HSE gives anti-Ruddlesden-Popper Sr4Sb2O [I4/mmm] a computed smallest valence-to-conduction band separation at the same k-point of 1.69 eV and a computed band-gap energy (incl. SOC) of 1.35 eV.

r²SCAN+U+rVV10 predicts that ZnMo3F20 [P-1] has a shear modulus G of 10 GPa and an elastic modulus of 25 GPa.

r²SCAN gives TbGa3 [P63/mmc] a D_calc of 7.98 g/cm^3, an E_hull (compound itself excluded from the hull) of -5 meV per atom and an electronic DOS g(EF) of 0.25 per eV per atom.

r²SCAN predicts that CsZr9Se12 [P-62m] (remark: the magnetic order is undecided) has a magnetic moment per atom of 0.22 μ_B/atom.

r²SCAN+rVV10 gives cubic Hg4Mg3Te3 [P-43n, no. 218] a D_calc of 7.32 g/cm^3, an E_hull (compound itself excluded from the hull) of 215 meV per atom and an atomisation energy per atom of 2.00 eV/atom.

r²SCAN predicts that the (100) surface plane of monoclinic Al14P8Te9 [P2_1, no. 4] has an ionization potential (IP) of 5.26 eV.

r²SCAN predicts that the (110) surface plane of orthorhombic Ba2O4Th [Pbam, no. 55] has a surface energy σ of 0.73 J/m².

r²SCAN gives interstitial H in YB2C2 [P4/mbm] a binding energy (BE) of one additional H atom of -0.49 eV, a relaxation volume of one H interstitial of 2.6 Å³ and a net spin moment change of the simulation cell after inserting one hydrogen atom of 0.00 Bohr magnetons.

HSE predicts that tetragonal Al6Ga8O32Sr12Te [I-4, no. 82] has a computed smallest valence-to-conduction band separation at the same k-point of 2.35 eV and a computed band-gap energy (incl. SOC) of 2.16 eV.

r²SCAN+rVV10 predicts that Al23O7 [P3m1] has a formation enthalpy of -1.23 eV/atom.

r²SCAN+rVV10 predicts that WC-type HfS has a formation enthalpy of -1.74 eV/atom.

HSE predicts that InGa3O3N2 [P63/mmc] has a computed smallest valence-to-conduction band separation at the same k-point of 2.63 eV, a computed band-gap energy (incl. SOC) of 2.62 eV, a D_calc of 6.41 g/cm^3 and an E_hull (compound itself excluded from the hull) of 46 meV per atom.

r²SCAN gives orthorhombic IrOs3 [Pmmn, no. 59] a bulk modulus of 420 GPa.

PET-MAD gives the (001) surface plane of monoclinic Bi39CdIn39O [Pm, no. 6] an adsorption energy of intact H2O from a machine-learned potential, with geometries optimized by the same potential of -0.51 eV.

HSE predicts that orthorhombic Au2BaO4 [Pnma, no. 62] has a computed electronic band gap of 3.24 eV.

r²SCAN gives orthorhombic Be3Te4Zn [Pmn2_1, no. 31] a formation enthalpy of -0.48 eV/atom.